Calculated properties

## AuCu6Sn5 (space group Pm), In substituting for Sn (site 4 of 5), 1 in 10
r²SCAN results
substitutional energy: -0.03 eV

## Zr5In (space group P-62m), Cd at the In position (Cd_In), 1 out of 6
MS-B86bl results
remark: doubtful: it includes the strain energy of another functional's geometry
substitutional energy: 0.65 eV